Computed values

Compound; System; Method; Remark; Result
individual Fe atom on the (111) surface of Ag; -; transition-state theory on PBEsol with r²SCAN+rVV10's prefactor; the same calculation in r2SCAN+rVV10 missed its lab check on barriers; single-path hopping rate in the most favourable direction at 25 °C 8.8e+10 s⁻¹
amorphous oxide with a metal composition of In:Ga:Zn = 3:1:1; "In atom (with a share of the trapped electrons; neighbours O at 2.15, 2.18, 2.21, 2.22 and 2.25 Å; nearest metal In at 2.89 Å; 2.55 Å from the defect) at interstitial H (charge -1; as a hydroxyl; nearest metals Zn at 2.3 Å, Zn at 2.5 Å, In at 2.5 Å, In at 2.8 Å and Ga at 3.0 Å)"; DFT (r2SCAN); "a learned potential made the glass; metals trap two of the electrons, and in HSE06 such forms are almost never as stable as charge +1; includes a lasting rearrangement of the glass"; increase in s-electron count within the atomic sphere relative to the same atom without the defect 0.05
the gas-phase dissociative electron attachment e⁻ + TaCl3I → TaCl3⁻ + I; -; CCSD(T)//ωB97X-D3(BJ); "not checked against measurements; a ground state's spin is unsure"; E_th (thermochemical, 0 K) 1.52 eV
adsorbate-free TiN(100) paired with non-crystalline SiO2 bearing 4.1 OH per square nanometre; "initial uptake of bis(ethylbenzene)molybdenum after the inhibitor aniline (100 Pa; a layer with a one-molecule gap in each cell wherever it stays), precursor partial pressure 10 Pa"; transition-state theory on rev-vdW-DF2//r²SCAN+rVV10 (no better than guessing on published processes); "this method missed its lab check on sticking probabilities; first steps on ideal surfaces, not a film's selectivity; one patch of a glass that a learned potential made; the limits are for a further step that takes 1 s or no time; the slab has a lower form; this approach missed its lab check on selectivity; uptake on SiO2 is rough; uptake on TiN(100) is rough"; "lower-bound estimate of the decadic logarithm of the uptake-rate ratio of TiN(100) to SiO2 at 150 °C -10.5; lower-bound estimate of the decadic logarithm of the uptake-rate ratio of TiN(100) to SiO2 at 250 °C -8.5; lower-bound estimate of the decadic logarithm of the uptake-rate ratio of TiN(100) to SiO2 at 350 °C -6.8; upper limit of the base-10 logarithm of the uptake rate on TiN(100) relative to SiO2 at 150 °C -8.2; upper limit of the base-10 logarithm of the uptake rate on TiN(100) relative to SiO2 at 250 °C -4.0; upper limit of the base-10 logarithm of the uptake rate on TiN(100) relative to SiO2 at 350 °C -0.7"